hexagonal carbon dioxide (P6222); HSE06 hybrid DFT; theoretical E_gap: 8.5 eV
Al2AsSb (R3m), +2.4% biaxial strain in the (10-10) plane, other dimensions held; SevenNet-0 (machine-learned potential); elastic strain energy: 11.40 meV per atom; mean in-plane stress σ∥ (positive = tensile): 2.695 GPa
gallium antimonide, +3% biaxial strain parallel to (001); vdW-DF2; volume: 35 A^3/atom
stannite copper manganese tin sulfide, +3% biaxial strain parallel to (110); MACE-MPA-0 (machine-learned potential); volume: 21 A^3/atom
trigonal TaMoN2 (P3m1); DFT-LDA (remark: doubtful: it includes the strain energy of another functional's geometry); formation energy: -1.1 eV/atom
monoclinic ZnTiMoO6 (Cm); MACE-MPA-0 (machine-learned potential) (remark: without LO-TO splitting); highest-frequency Γ mode without LO–TO splitting: 887 cm⁻¹
tetragonal ordered Hf0.5Zr0.5Se2 (I-4m2), +0.75% biaxial strain parallel to (001); PET-OMat-S (machine-learned potential); elastic strain energy: 1.670 meV per atom; mean in-plane stress σ∥ (positive = tensile): 1.289 GPa
tetragonal Mg3S2Se (I-4m2); DFT (PBEsol); volume: 24 A^3/atom
triclinic AgBiV4O12 (P-1); DFT (PBE); longest V bond length in the first coordination shell: 2.032 angstrom
trigonal Ca5MnAl4Ge5 (P3m1); DFT (PBE); theoretical E_CBM − E_VBM over the mesh k-points only (may exceed the true Eg, taken as 0 if below 0.1 eV): 0.00 eV
K3Cd2Cl7 (I4/mmm), -2.25% biaxial strain in the (100) plane, other dimensions held; DFT (PBE); mean nearest-neighbour distance: 2.734 angstrom; smallest first-neighbour distance of cadmium: 2.534 angstrom; longest Cd bond length in the first coordination shell: 2.646 angstrom
CdZnSSe (Pmm2), -1.6% uniaxial strain along [001]; Stillinger-Weber (force field); elastic strain energy: 1.438 meV per atom; σ (uniaxial, tension positive): -1.202 GPa
tetragonal VHfZrNbO8 (I-4), at a pressure of 4.5 GPa; DFT (PBEsol); maximum local spin moment: 1.341 Bohr magnetons
L12 Pd3Fe; DFT (PBEsol); net magnetic moment μ: 1.1 μB/atom; vs experimental value: saturation moment per atom = 1 μB (Cu3Au type, approximate value)
double perovskite Ba2ScNbO6; r2SCAN meta-GGA (remark: doubtful: it includes the strain energy of another functional's geometry); formation energy: -3.4 eV/atom
tetragonal Fe2Pt3Ni3 (P4mm), +2% [001] uniaxial strain; DFT (PBEsol) (remark: doubtful); elastic strain energy: 6.675 meV per atom; σ (uniaxial, tension positive): 1.308 GPa